DFT results

- TaRh (space group P2/m), (001) surface, 11.3 Å film: HSE06 vacuum work function 4.5 eV
- WIr, (110) slab, ≈8-Å-thick layer, film plane {100} in the underlying cubic frame, outermost Ir exchanged for Co: mBEEF (remark: doubtful) vacuum work function 4.2 eV
- (010)-oriented Y$_3$Sc$_7$ surface (space group C2/m, monoclinic), d$_{slab}$ = 7.0 Å: LDA vacuum work function 3.1 eV
- Co$_2$AsTe$_2$ (space group P6$_3$/mmc, hexagonal), nanosheet, 3L: HSE06+D3(BJ) (remark: doubtful) vacuum work function 5.0 eV
- (11$\bar{2}$0)-oriented Zr$_2$GaC surface (space group R3m, rhombohedral), d$_{slab}$ = 4.9 Å: r²SCAN+SOC vacuum work function 3.3 eV
- Nb5Co (space group Cmmm), (010) surface, 13.3 Å film: MGGAC vacuum work function 4.7 eV
- (100)-oriented EuRh$_2$Ge$_2$ surface (space group I4/mmm, tetragonal), d$_{slab}$ = 4.1 Å: HSE06 vacuum work function 4.2 eV
- (110)-oriented NbRu$_3$Ge$_2$ surface (space group P4/mmm, tetragonal), d$_{slab}$ = 8.5 Å: r²SCAN+D3(BJ)+SOC vacuum work function 4.5 eV
- Pd7Cu5 (space group C2/m), (100) surface, 7.2 Å film: r²SCAN (remark: doubtful: the cells may differ in a second way, such as a distortion that only some of them made, so their differences needn't come from the stated change) vacuum work function 5.0 eV
- (010)-oriented PuNiC$_2$ surface (space group Amm2, orthorhombic), d$_{slab}$ = 4.5 Å: PBEsol vacuum work function 3.7 eV
- Pd5Zn2Al (space group I4/mmm), (100) surface, 6.0 Å film: r²SCAN vacuum work function 4.6 eV
- Ta4CN (space group C2/m), (010) surface, 4.6 Å film: PBEsol vacuum work function 3.7 eV
- (0001)-oriented D019 WIr$_3$ surface, d$_{slab}$ = 4.4 Å: optB88-vdW vacuum work function 5.4 eV
- ScPd$_7$Ge$_2$, (100) slab, thickness t ≈ 8 Å (ordered-cell indices), Ni substitution at the outermost Pd sites: HSE06 (remark: doubtful: the cells may differ in a second way, such as a distortion that only some of them made, so their differences needn't come from the stated change) vacuum work function 4.3 eV
- (110)-oriented MgNi$_2$Ga surface (space group P4/mmm, tetragonal), d$_{slab}$ = 8.3 Å: r²SCAN+rVV10 vacuum work function 4.3 eV
- (110)-oriented TaCo$_4$Al$_5$ surface (space group P4/mmm, tetragonal), d$_{slab}$ = 4.0 Å: vdW-DF-cx vacuum work function 4.7 eV